Simulation summary

Mo5 Ti2 in R-3m, vanadium substitutional on molybdenum (site 2 of 3), 1 in 20
functional: r²SCAN+rVV10+SOC
substitutional energy: 0.22 eV

C2 Ta1 Ti1 in I4_1/amd, nitrogen substitutional on carbon (N_C), 1 in 16
functional: DFT-LDA
remark: doubtful: it includes the strain energy of another functional's geometry
substitutional energy: -2.53 eV

Cd1 Mg1 Se4 Zn2 in I-42m, sulfur substitutional on selenium (S_Se), 1 in 16
functional: HSE06 hybrid DFT
remark: doubtful: it includes the strain energy of another functional's geometry
substitutional energy: -0.08 eV

Ni5 Sn1 in R32, zinc substitutional on nickel (Zn_Ni) (next to 9 Ni and 3 Sn), 1 in 20
functional: DFT-LDA
remark: doubtful: it includes the strain energy of another functional's geometry
substitutional energy: -0.21 eV

Cl6 Nb1 Rb2 in Fm-3m, oxygen substitutional on chlorine (O_Cl), 1 in 24
functional: r²SCAN+D3(BJ)-ATM
substitutional energy: -1.71 eV

Cs1 Mg1 Rb1 Sn1 in Amm2, antimony substitutional on tin (Sb_Sn) (site 1 of 2), 1 in 8
functional: PET-OMat-S (machine-learned potential)
substitutional energy: -0.69 eV

HfSnS2Te2 in P3m1, Bi substituting for Te (site 4 of 4), 1 in 12
functional: rVV10
substitutional energy: 1.46 eV

O6 Ta3 Ti1 in R-3, chlorine substitutional on oxygen (Cl_O) (4-fold site), 1 in 24
functional: SevenNet-0 (machine-learned potential)
substitutional energy: 3.30 eV

Bi4 Ti1 in C2/c, scandium substitutional on titanium (Sc_Ti), 1 in 6
functional: DFT (PBEsol)
substitutional energy: -0.10 eV

Mg2RuH4 in Cmcm, Li substituting for Mg, 1 in 16
functional: r²SCAN+D3(BJ)
substitutional energy: 1.01 eV

beta-GaSe in P6_3/mmc, nickel substitutional on gallium (Ni_Ga), 1 in 16
functional: rev-vdW-DF2
remark: doubtful: it includes the strain energy of another functional's geometry
substitutional energy: 1.67 eV

AlB2-type VB2 in P6/mmm, aluminum substitutional on vanadium (Al_V), 1 in 8
functional: rMS-RPBEl
remark: doubtful: it includes the strain energy of another functional's geometry
substitutional energy: 2.49 eV

InSb-IV in Cmcm, sulfur substitutional on antimony (S_Sb) (6-fold site), 1 in 12
functional: r²SCAN-L
remark: doubtful: it includes the strain energy of another functional's geometry
substitutional energy: -0.95 eV

A15 V3Si in Pm-3n, nickel substitutional on vanadium (Ni_V), 1 in 24
functional: DFT (PBEsol)
substitutional energy: -0.41 eV

Pd2 Pt9 Ti1 in P4/mmm, nickel substitutional on palladium (Ni_Pd), 1 in 4
functional: DFT (PBEsol)
substitutional energy: 0.04 eV

Cd3 S1 Se1 Te1 in Cc, bismuth substitutional on tellurium (Bi_Te), 1 in 6
functional: MS1
remark: doubtful: it includes the strain energy of another functional's geometry
substitutional energy: 2.02 eV

Hf1 Pt1 S6 Sn1, bismuth substitutional on platinum (Bi_Pt) in a sheet, 1 in 4
functional: PET-OMat-S (machine-learned potential)
substitutional energy: 0.95 eV

Ta2WMoN4 in P2/m, Bi substituting for Ta (site 2 of 2), 1 in 8
functional: DFT (PBEsol)
substitutional energy: 7.12 eV

Ca1 O5 Si2 in P-1, tin substitutional on silicon (Sn_Si) (site 5 of 5), 1 in 8
functional: r²SCAN+rVV10
substitutional energy: 5.47 eV

B2 IrAl in Pm-3m, antimony substitutional on aluminum (Sb_Al), 1 in 16
functional: DFT (PBEsol)
substitutional energy: 4.40 eV

Rh1 Ti2 in I4/mmm, tungsten substitutional on rhodium (W_Rh), 1 in 9
functional: r²SCAN+SOC
substitutional energy: 2.41 eV

In5 Ni2 Zr1 in C2/m, cobalt substitutional on nickel (Co_Ni), 1 in 8
functional: OFR2
remark: doubtful: it includes the strain energy of another functional's geometry
substitutional energy: 0.60 eV

As3 Ga4 In2 Sb3 in P31m, lead substitutional on indium (Pb_In), 1 in 6
functional: r2SCAN meta-GGA
remark: doubtful
substitutional energy: 1.10 eV

In4Ga3AlSe8 in P-42m, Hg substituting for In, 1 in 8
functional: r²SCAN+rVV10
substitutional energy: 0.97 eV